{"compound": "amorphous oxide with a metal composition of In:Ga:Zn = 10:1:1", "system": "In atom (neighbours O at 2.11, 2.24, 2.24, 2.33 and 2.38 Å; H at 1.76 Å; nearest metal Zn at 3.13 Å; 1.76 Å from the defect) at interstitial H (charge -1; as H on metal; nearest metals In at 1.8 Å, Zn at 2.7 Å, In at 2.9 Å, In at 3.3 Å and Ga at 3.3 Å)", "method": "LAK on r2SCAN geometries", "remark": "such values missed their lab check, which had only other elements; a learned potential made the glass; the structure isn't a minimum in HSE06; usually not the lowest form at this charge", "quadrupole coupling C_Q of ¹¹⁵In [MHz]": -323, "field-gradient asymmetry η": 0.59}
{"compound": "amorphous oxide with a metal composition of In:Ga:Zn = 1:2:1", "system": "In atom (bonded to 6 O; 3.93 Å from the defect) at interstitial H (charge -1; as a hydroxyl; nearest metals Ga at 2.5 Å, Ga at 2.5 Å, Ga at 2.8 Å, In at 2.8 Å and In at 3.0 Å)", "method": "HSE06 on r2SCAN geometries", "remark": "such values missed their lab check, which had only other elements; a learned potential made the glass; it may ionize in a larger cell; metals trap two of the electrons, and in HSE06 such forms are almost never as stable as charge +1; includes a lasting rearrangement of the glass", "quadrupole coupling C_Q of ¹¹⁵In [MHz]": -207}
{"compound": "amorphous indium-zinc oxide (1:3 In:Zn)", "system": "In atom (bonded to 5 O at 2.06 to 2.25 Å), melt-quench model no. 7, without defects", "method": "LAK on r2SCAN geometries", "remark": "such values missed their lab check, which had only other elements; a learned potential made the glass; the sign means little, as η is near 1", "quadrupole coupling C_Q of ¹¹⁵In [MHz]": -104}
{"compound": "amorphous In-Zn oxide (In:Zn = 1:2)", "system": "In atom (bonded to 5 O at 2.08 to 2.20 Å), defect-free, quenched sample 6", "method": "r2SCAN with semicore states", "remark": "such values missed their lab check, which had only other elements; a learned potential made the glass; the sign means little, as η is near 1", "quadrupole coupling C_Q of ¹¹⁵In [MHz]": 198}
{"compound": "amorphous In-Zn oxide (In:Zn = 5:1)", "system": "In atom (bonded to 5 O; 3.41 Å from the defect) at interstitial H (charge -1; as a hydroxyl; nearest metals Zn at 2.5 Å, In at 2.6 Å, In at 2.9 Å, In at 2.9 Å and In at 3.0 Å)", "method": "r²SCAN", "remark": "such values missed their lab check, which had only other elements; a learned potential made the glass; it may ionize in a larger cell; metals trap two of the electrons, and in HSE06 such forms are almost never as stable as charge +1", "quadrupole coupling C_Q of ¹¹⁵In [MHz]": 218, "field-gradient asymmetry η": 0.58}
{"compound": "amorphous oxide with a metal composition of In:Ga:Zn = 1:4:1", "system": "In atom (bonded to 6 O at 2.09 to 2.33 Å), melt-quench model no. 5, without defects", "method": "LAK on r2SCAN geometries", "remark": "such values missed their lab check, which had only other elements; a learned potential made the glass; the sign means little, as η is near 1", "quadrupole coupling C_Q of ¹¹⁵In [MHz]": -161}
{"compound": "In2O3 in the amorphous state", "system": "In atom (bonded to 6 O at 2.09 to 2.53 Å), melt-quench model no. 6, without defects", "method": "r2SCAN with semicore states", "remark": "such values missed their lab check, which had only other elements; a learned potential made the glass", "quadrupole coupling C_Q of ¹¹⁵In [MHz]": 355}
{"compound": "amorphous oxide with a metal composition of In:Ga:Zn = 3:1:1", "system": "In atom (bonded to 6 O; 3.78 Å from the defect) at an O vacancy (charge +2; the missing O was bonded to 2 In and 1 Ga; nearest metals Ga at 2.1 Å, In at 2.2 Å, In at 2.3 Å, In at 3.2 Å and Zn at 3.3 Å)", "method": "r²SCAN", "remark": "such values missed their lab check, which had only other elements; a learned potential made the glass; includes a lasting rearrangement of the glass; the sign means little, as η is near 1", "quadrupole coupling C_Q of ¹¹⁵In [MHz]": 100, "field-gradient asymmetry η": 0.92}
{"compound": "amorphous indium-zinc oxide (2:1 In:Zn)", "system": "In atom (neighbours O at 2.11, 2.12, 2.21 and 2.22 Å; H at 1.79 Å; nearest metal In at 3.24 Å; 1.79 Å from the defect) at an O vacancy holding two H (charge +2; as one H on metal and a hydroxyl; the missing O was bonded to 4 In; nearest metals In at 1.9 Å, In at 2.4 Å, In at 2.5 Å, In at 2.9 Å and Zn at 3.5 Å)", "method": "r²SCAN", "remark": "such values missed their lab check, which had only other elements; a learned potential made the glass", "quadrupole coupling C_Q of ¹¹⁵In [MHz]": 211, "field-gradient asymmetry η": 0.85}
{"compound": "amorphous indium-zinc oxide (1:5 In:Zn)", "system": "In atom (bonded to 5 O at 2.06 to 2.21 Å), melt-quench model no. 6, without defects", "method": "r2SCAN with semicore states", "remark": "such values missed their lab check, which had only other elements; a learned potential made the glass; the sign means little, as η is near 1", "quadrupole coupling C_Q of ¹¹⁵In [MHz]": 192}
{"compound": "amorphous indium-gallium oxide (1:2 In:Ga)", "system": "In atom (bonded to 6 O; to 5 O without the defect; 3.38 Å from the defect) at interstitial H (charge +1; as a hydroxyl; nearest metals Ga at 2.4 Å, In at 2.6 Å, Ga at 3.1 Å, Ga at 3.2 Å and In at 3.2 Å)", "method": "r²SCAN", "remark": "such values missed their lab check, which had only other elements; a learned potential made the glass; includes a lasting rearrangement of the glass", "quadrupole coupling C_Q of ¹¹⁵In [MHz]": -159, "field-gradient asymmetry η": 0.51}
{"compound": "amorphous indium-zinc oxide (1:1 In:Zn)", "system": "In atom (bonded to 5 O and 1 H; to 6 O without the defect; 1.90 Å from the defect) at an O vacancy with one H 2.0 Å away (charge -1; as H on metal; the missing O was bonded to 3 In and 1 Zn; the metals nearest to the vacant site are Zn at 1.5 Å, In at 2.0 Å, In at 2.3 Å, In at 2.8 Å and In at 3.0 Å)", "method": "LAK on r2SCAN geometries", "remark": "such values missed their lab check, which had only other elements; a learned potential made the glass; it may ionize in a larger cell; metals trap two of the electrons, and in HSE06 such forms are almost never as stable as charge +1", "quadrupole coupling C_Q of ¹¹⁵In [MHz]": -221}